Calculated properties

Task: estimate the DD-PBE0 on HSE06 geometries result for Ag_Si in Si-I (charge -1, spin 1, about C3v symmetry, nucleus: Ag with 4 Si at 2.41 to 2.46 Å, part of the defect and with the most spin) (remark: transition-metal guests' couplings missed their lab check; the ground state is unsure; the orbital term is left out, and may be large).
Answer: (A∥ − A_iso)/2 for ¹⁰⁷Ag 8.03 MHz